Q: What does r²SCAN give for the interface between ZrGe2 and InAlAs2(001)?
A: The energy per unit interface area is -0.21 J m-2.